Simulation summary

formula	symmetry	case	functional	remark	result
Sr2FeNbO6	Fm-3m	(110) surface, ending in half a plane of O over Sr2FeNbO2, from the bulk band edges	r2SCAN+U	-	ionisation energy 6.62 eV
brannerite-type ZnV2O6	C2/m	V on Zn's site	HSE06	-	300 K emission peak width (FWHM) for capture of a CBM electron by the +2 charge state 0.56 eV
CdZn<sub>4</sub>S<sub>5</sub>	P3m1	Al-for-Zn substitution (AlZn), 1b site (1/3, 2/3, 0.7), under the growth conditions most favorable for the defect	r2SCAN with HSE06 band edges	-	ΔH<sub>f</sub> (E<sub>F</sub> = E<sub>VBM</sub> + E<sub>g</sub>/2) -0.18 eV
α-aluminum(III) oxide	-	S-for-O substitution (SO), in the growth limit that most favours this defect	r2SCAN with HSE06 band edges	further charges may be stable	defect formation energy of the +4 charge state for E<sub>F</sub> at the valence band edge -2.40 eV; defect formation energy of the +3 charge state for E<sub>F</sub> at the valence band edge -0.97 eV; defect formation energy of the +2 charge state for E<sub>F</sub> at the valence band edge -0.07 eV; defect formation energy of the +1 charge state for E<sub>F</sub> at the valence band edge 1.59 eV; defect formation energy of the 0 charge state for E<sub>F</sub> at the valence band edge 3.58 eV
LuNi<sub>2</sub> Laves phase	Fd-3m	neutral Lu vacancy defect (VLu), in the lutetium-rich limit	r2SCAN	-	formation energy without structural relaxation 2.92 eV; change in net magnetic moment 0.0 μB
Au<sub>2</sub>Al (001)	Pnma	terminated by Au over Au and Al	r2SCAN	-	direction-averaged surface stress (tensile positive) 2.3 N/m
Sc5SeS5	C2/m	S and Se on each other's sites, charge: 0	r2SCAN	-	defect formation energy E<sub>form</sub> of a closely spaced antisite pair -0.30 eV
cubic K3Sb	Fm-3m	(100) surface, ending in half a plane of K over KSb	r2SCAN+rVV10	-	energy of the lowest unoccupied surface state below the CBM 0.95 eV; direction-averaged surface stress (tensile positive) 0.3 N/m
KNaTe	Pnma	Na-on-K antisite defect (NaK), in the growth limit that most favours this defect	r2SCAN+rVV10 with HSE06 band edges	-	ΔH<sub>f</sub> (E<sub>F</sub> = E<sub>VBM</sub> + E<sub>g</sub>/2) 0.12 eV
C40 chromium disilicide	P6<sub>2</sub>22	neutral Si vacancy defect (VSi), in the silicon-rich limit	r2SCAN	-	formation energy without structural relaxation 2.58 eV
half-Heusler MgCuSb (110)	F-43m	terminated by MgCuSb over MgCuSb	r2SCAN	-	E<sub>surf</sub> 0.83 J/m2
In<sub>x</sub>Ru<sub>1−x</sub>Sb (x = 0.933)	F-43m	statistically disordered mixed crystal	r2SCAN+rVV10	-	ΔH<sub>mix</sub> 18.8 meV per atom; ΔH<sub>mix</sub>/[x(1 − x)] 0.604 eV per shared site; net spin magnetic moment per atom 0.00 μB/atom; ρ<sub>calc</sub> 5.77 g/cm^3; relative excess volume V^E/V<sub>Vegard</sub> -0.1 %